DFT results

Crystal & Case & Functional & Remark & Formation energy per atom with respect to bulk metal [eV] \\
\hline
Ru_3 on Si(100)-(2×1) fully terminated by Cl at one Cl per dimer atom & lowest-energy configuration found, surface reaction allowed & r2SCAN+rVV10 & this method missed its lab check; may include a change of the surface itself; an atom lies within the surface; it reacts with the surface, and a lower structure may well be missing & 1.04 \\